At the DFT (r2SCAN) level, the (110) facet of tin telluride (Sn₅Te₆) (C2/m, No. 12) shows a surface energy of 0.20 J/m².
At the DFT (r2SCAN) level, Lu3Tl (P63/mmc) (remark: the magnetic order is undecided) shows a largest atomic moment of 0.29 μB, a magnetisation of 0.16 T, a size of the spin polarisation at Fermi level of 35 % and a lead of parallel spins over the best other order of 1 meV per magnetic atom.